Calculated properties

amorphous mixed oxide of indium, gallium and zinc in the atomic proportions 3:1:1, O atom (bonded to 2 In and 1 Zn; 3.24 Å from the defect) at an O vacancy holding one H (charge -1; as H on metal; the missing O was bonded to 3 In; nearest metals In at 1.8 Å, In at 2.0 Å, In at 2.5 Å, Zn at 2.6 Å and In at 3.6 Å); r²SCAN (remark: such values missed their lab check; a learned potential made the glass; metals trap two of the electrons, and in HSE06 such forms are almost never as stable as charge +1); ¹⁷O quadrupolar coupling constant C_Q -4.84 MHz; η (EFG) 0.81
antipolar orthorhombic ZrO2 (space group Pbca) in which niobium substitutes for 12.5% of the cations and nitrogen for 6.25% of the anions, zero pressure, one Zr28Nb4O60N4 SQS; r²SCAN+rVV10 (remark: not checked against measurements); shortest pseudocubic lattice parameter 5.011 Å; pseudocubic lattice parameter bpc, with apc ≤ bpc ≤ cpc 5.074 Å; longest pseudocubic lattice parameter 5.245 Å
Rh in Fm-3m, Zn on Rh's site at the top of the slip by 1/6[11-2] on (111); r²SCAN (remark: not checked against measurements); E_seg at the site nearest the fault plane, negative for binding -0.104 eV; change in fault energy per 1% of sites, estimated for a dilute random solid solution -5.6 mJ/m²
the gas-phase dissociative electron attachment e⁻ + HCHO → HCO + H⁻; B2GP-PLYP-D3(BJ)//ωB97X-D3(BJ) (remark: not checked against measurements); thermochemical threshold at 0 K 3.12 eV
reaction C2H2* → 2 CH* on Mo/Si-terminated tetragonal MoSi2(110); RPBE//rev-vdW-DF2; Ea from the adsorbed reactant 1.74 eV; Ea,app (from the gas-phase reactant) -0.66 eV
H2O(ads) → OH(ads) + H(ads) on Al-terminated γ-TiAl(110); r²SCAN+rVV10//rev-vdW-DF2 (remark: the same calculation in rev-vdW-DF2 missed its lab check; the slab's lower magnetic state isn't used); Ea from the adsorbed reactant 0.40 eV; Ea,app (from the gas-phase reactant) -0.24 eV
amorphous In-Ga-Zn oxide (In:Ga:Zn = 1:2:1), O atom (bonded to 2 Ga and 1 Zn; 3.72 Å from the defect) at an O vacancy holding two H (charge +2; as one H on metal and a hydroxyl; the missing O was bonded to 2 In, 1 Ga and 1 Zn; nearest metals Zn at 2.0 Å, Ga at 2.1 Å, In at 2.5 Å, In at 2.9 Å and Ga at 3.2 Å); r²SCAN (remark: not checked against measurements; a learned potential made the glass; without the cell's charged background, about 0.2 eV higher per unit of positive charge; with the core hole its sign may differ); initial-state O 1s core-level shift (CLS) from the mean O binding energy in the defect-free film 0.28 eV; O 1s binding energy shift without final-state effects, relative to the same atom in the absence of the defect -0.06 eV
amorphous SiO2 with 4.1 OH per 100 Å² of surface, reaction O-H* + Si(NCO)4 → O-Si(NCO)3* + HNCO, simulation cell cross-section 1.45 nm²; r²SCAN+rVV10 (remark: one patch of a glass that a learned potential made; the slab has a lower form); length of the new Si-O bond in the product 1.62 Å; length of the new H-O bond in the product 0.96 Å